DFT results

Mg2CdZn2Se5 (space group R3m, rhombohedral) (+1.5% biaxial strain in the (0001) plane) was studied in PBEsol (remark: without LO-TO splitting), where its maximum zone-center phonon frequency (no LO-TO splitting) equals 310 cm⁻¹.